Calculated properties

compound & case & method & remark & isotropic ¹¹⁵In hyperfine coupling [MHz] & principal ¹¹⁵In hyperfine value (smallest in size) [MHz] & principal ¹¹⁵In hyperfine value (middle in size) [MHz] & principal ¹¹⁵In hyperfine value (largest in size) [MHz] \\
\hline
amorphous indium gallium zinc oxide with an atomic ratio of In:Ga:Zn = 1:2:1 & In atom (neighbours O at 2.10, 2.16, 2.21, 2.22, 2.25 and 2.34 Å; nearest metal Zn at 2.92 Å; 2.89 Å from the defect) at interstitial H (charge 0; as H on metal; nearest metals Zn at 1.7 Å, Ga at 2.5 Å, Ga at 2.8 Å, Ga at 2.9 Å and In at 2.9 Å) & LAK on r2SCAN geometries & a learned potential made the glass; the isotropic part lacks core polarization; this form is never the stable one in HSE06 & -26.7 & -25.2 & -26.6 & -28.3 \\
a-InGaZnO$_{4}$ at a low density of 4.75 g/cm³ & In atom (neighbours O at 2.07, 2.14, 2.17 and 2.17 Å; nearest metal In at 3.02 Å; 2.03 Å from the defect) with the most spin in its sphere at an O vacancy (charge +1; the missing O was bonded to 3 In; nearest metals In at 2.0 Å, In at 2.2 Å, In at 2.3 Å, Ga at 3.3 Å and Ga at 3.7 Å) & LAK on r2SCAN geometries & not checked against measurements; a learned potential made the glass; the isotropic part lacks core polarization; this form is never the stable one in HSE06 & 2599 & 2540 & 2544 & 2712 \\
amorphous In-Ga-O with In:Ga = 1:2 & In atom (neighbours O at 2.05, 2.09, 2.10, 2.13 and 2.54 Å; nearest metal Ga at 3.08 Å; 5.06 Å from the defect) at an O vacancy (charge +1; the missing O was bonded to 3 Ga; nearest metals Ga at 2.0 Å, Ga at 2.1 Å, Ga at 2.4 Å, Ga at 2.8 Å and Ga at 3.3 Å) & LAK on r2SCAN geometries & not checked against measurements; a learned potential made the glass; the isotropic part lacks core polarization; this form is never the stable one in HSE06 & 211 & 206 & 206 & 221 \\
amorphous In-Ga-Zn oxide (In:Ga:Zn = 3:1:1) & In atom (neighbours O at 2.07, 2.11, 2.13, 2.16 and 2.22 Å; nearest metal In at 3.25 Å; 3.79 Å from the defect) at an O vacancy (charge +1; the missing O was bonded to 1 In and 3 Zn; nearest metals In at 2.1 Å, Zn at 2.2 Å, Zn at 2.5 Å, Zn at 2.7 Å and Zn at 3.3 Å) & r²SCAN & not checked against measurements; a learned potential made the glass; it may ionize in a larger cell; this method's Ga and In couplings were 30 to 70% too small in two measured radicals; the isotropic part lacks core polarization; this form is never the stable one in HSE06 & 178 & 177 & 177 & 181 \\
amorphous indium gallium zinc oxide with an atomic ratio of In:Ga:Zn = 3:2:1 & In atom (neighbours O at 2.08, 2.15, 2.21, 2.21 and 2.26 Å; nearest metal Zn at 3.33 Å; 5.16 Å from the defect) at an O vacancy (charge +1; the missing O was bonded to 2 In, 1 Ga and 1 Zn; nearest metals Ga at 2.0 Å, Zn at 2.5 Å, In at 2.7 Å, In at 3.1 Å and In at 3.6 Å) & HSE06 on r2SCAN geometries & not checked against measurements; a learned potential made the glass; it may ionize in a larger cell; this method's Ga and In couplings were 30 to 70% too small in two measured radicals; the isotropic part lacks core polarization; this form is never the stable one in HSE06 & 315 & 310 & 310 & 325 \\
amorphous indium gallium zinc oxide with an atomic ratio of In:Ga:Zn = 2:1:2 & In atom (neighbours O at 2.07, 2.14, 2.15, 2.16 and 2.22 Å; nearest metal Ga at 2.93 Å; 5.01 Å from the defect) at an O vacancy (charge +1; the missing O was bonded to 3 In and 1 Zn; nearest metals In at 2.0 Å, Zn at 2.1 Å, In at 2.2 Å, In at 2.6 Å and Zn at 3.6 Å) & LAK on r2SCAN geometries & not checked against measurements; a learned potential made the glass; the isotropic part lacks core polarization; this form is never the stable one in HSE06 & 41.5 & 40.9 & 41.4 & 42.2 \\
amorphous In-Ga-O with In:Ga = 3:1 & In atom (neighbours O at 2.04, 2.06, 2.12, 2.19 and 2.32 Å; nearest metal In at 3.26 Å; 6.12 Å from the defect) at an O vacancy holding one H (charge 0; as H on metal; the missing O was bonded to 2 In and 2 Ga; nearest metals Ga at 2.0 Å, In at 2.3 Å, Ga at 2.4 Å, In at 2.4 Å and Ga at 3.4 Å) & LAK on r2SCAN geometries & not checked against measurements; a learned potential made the glass; it may ionize in a larger cell; the isotropic part lacks core polarization; this form is never the stable one in HSE06 & 101 & 97.0 & 98.0 & 107 \\
amorphous indium gallium zinc oxide with an atomic ratio of In:Ga:Zn = 1:1:2 & In atom (neighbours O at 2.05, 2.11, 2.15 and 2.17 Å; nearest metal Ga at 3.38 Å; 2.2 Å from the defect) at an O vacancy (charge +1; the missing O was bonded to 2 In and 1 Ga; nearest metals Ga at 1.8 Å, In at 2.2 Å, In at 2.2 Å, Ga at 3.3 Å and Ga at 3.5 Å) & LAK on r2SCAN geometries & not checked against measurements; a learned potential made the glass; it may ionize in a larger cell; the isotropic part lacks core polarization; this form is never the stable one in HSE06 & 348 & 340 & 344 & 359 \\
amorphous indium gallium zinc oxide with an atomic ratio of In:Ga:Zn = 2:1:1 & In atom (neighbours O at 2.07, 2.08, 2.12 and 2.25 Å; nearest metal Ga at 2.96 Å; 2.14 Å from the defect) with the most spin in its sphere at an O vacancy (charge +1; the missing O was bonded to 2 In and 1 Ga; nearest metals Ga at 1.8 Å, In at 2.1 Å, In at 2.4 Å, In at 2.8 Å and Ga at 3.4 Å) & r²SCAN & not checked against measurements; a learned potential made the glass; this method's Ga and In couplings were 30 to 70% too small in two measured radicals; the isotropic part lacks core polarization; this form is never the stable one in HSE06 & 1931 & 1860 & 1864 & 2070 \\
amorphous In-Ga-O with In:Ga = 1:1 & In atom (neighbours O at 2.04, 2.05, 2.11 and 2.14 Å; nearest metal Ga at 3.35 Å; 4.82 Å from the defect) at an O vacancy (charge +1; the missing O was bonded to 3 Ga; nearest metals Ga at 1.9 Å, Ga at 2.1 Å, Ga at 2.3 Å, Ga at 3.3 Å and In at 3.4 Å) & HSE06 on r2SCAN geometries & not checked against measurements; a learned potential made the glass; the structure isn't a minimum in HSE06; it may ionize in a larger cell; this method's Ga and In couplings were 30 to 70% too small in two measured radicals; the isotropic part lacks core polarization; this form is never the stable one in HSE06 & 120 & 117 & 118 & 126 \\
amorphous In-Zn oxide (In:Zn = 1:2) & In atom (neighbours O at 2.10, 2.16, 2.16, 2.22, 2.30 and 2.56 Å; nearest metal Zn at 3.06 Å; 4.36 Å from the defect) at interstitial H (charge 0; as H on metal; nearest metals Zn at 1.7 Å, In at 2.4 Å, Zn at 2.8 Å, In at 2.9 Å and Zn at 3.1 Å) & HSE06 on r2SCAN geometries & a learned potential made the glass; the structure isn't a minimum in HSE06; this method's Ga and In couplings were 30 to 70% too small in two measured radicals; the isotropic part lacks core polarization; this form is never the stable one in HSE06 & -70.5 & -68.0 & -71.5 & -72.1 \\
amorphous indium gallium zinc oxide with an atomic ratio of In:Ga:Zn = 4:2:3 & In atom (neighbours O at 2.15, 2.17 and 2.18 Å; H at 1.96 Å; nearest metal In at 2.99 Å; 1.79 Å from the defect) with the most spin in its sphere at an O vacancy holding one H (charge 0; as H on metal; the missing O was bonded to 2 In and 1 Zn; nearest metals In at 1.8 Å, Zn at 2.0 Å, In at 2.2 Å, In at 3.5 Å and Ga at 3.5 Å) & HSE06 on r2SCAN geometries & not checked against measurements; a learned potential made the glass; it may ionize in a larger cell; this method's Ga and In couplings were 30 to 70% too small in two measured radicals; the isotropic part lacks core polarization; this form is never the stable one in HSE06 & 2509 & 2430 & 2442 & 2656 \\